Simulation summary

Ge3Sb2SeTe5 (No. 1), Ge-site Sn (Sn_Ge) (site 2 of 3), 1 out of 9 by LDA (remark: doubtful: it includes the strain energy of another functional's geometry) → substitution energy -0.3 eV
bcc Au, substitutional As (As_Au), 1 out of 32 by BEEF-vdW (remark: doubtful: it includes the strain energy of another functional's geometry) → substitution energy 0.8 eV